{"formula": "BaIrSiO6", "sg": "#149", "case": "-2% uniaxial strain along [11-20]", "xc": "r2SCAN+rVV10", "magnetization M [μ_B/atom]": 0.3}
{"formula": "scheelite-type scandium vanadate", "sg": "#88", "xc": "vdW-DF3-opt1", "minimum optical phonon frequency ω_min at the Γ point (imaginary modes negative) [1/cm]": 176.1}
{"formula": "CaCo2B2O", "sg": "#139", "xc": "PBEsol+DMFT", "largest screened d-shell local moment in the paramagnetic phase [μ_B]": 0.050, "largest equal-time local magnetic moment of any d shell [μ_B]": 1.384, "m*/m_band": 1.240}
{"formula": "chromium tetraboride", "sg": "#71", "case": "-1.6% uniaxial strain along [100]", "xc": "HSE", "density of states within about 0.2 eV of the Fermi energy [states/eV per atom]": 0.056, "ΔE vs. the undeformed cell [meV/atom]": 2.940, "uniaxial tensile stress (negative in compression) [GPa]": -8.369}
{"formula": "Ra4SO3", "sg": "#12", "xc": "r2SCAN+D4", "heat of formation [eV/atom]": -2.4}
{"formula": "lanthanum trialuminide", "sg": "#166", "xc": "PET-OMat-S (machine-learned potential)", "volume per atom [Å³ per atom]": 21}
{"formula": "silver phosphate", "sg": "#161", "xc": "GGA-PBEsol", "minimum optical phonon frequency ω_min at the Γ point (imaginary modes negative) [1/cm]": 30.01}
{"formula": "Hf3Ru2Ni", "sg": "P4/mmm", "xc": "GGA-PBEsol", "elastic stiffness coefficient c33 [GPa]": 271.6, "elastic stiffness coefficient c44 [GPa]": 73.97, "Poisson's ratio (Voigt–Reuss–Hill average)": 0.322, "polycrystalline longitudinal sound velocity [km/s]": 4.674, "vt (polycrystal) [km/s]": 2.396, "Debye temperature from elastic constants [K]": 315.8}